Computed values

Cr2AuSbO4 (R3, no. 146) by r2SCAN+U+rVV10 -> volume 13.5 Å³ per atom
SiB10P10 (I41md, no. 109) by r2SCAN -> volume 12.0 Å³ per atom
cobalt palladium silicide CoPd5Si3 (Amm2, no. 38) by r2SCAN -> volume 13.7 Å³ per atom
cesium erbium indium bromide Cs2ErInBr6 (C2/c, no. 15) by r2SCAN+rVV10 (remark: 4f moments left out) -> magnetic moment 0.00 μB per atom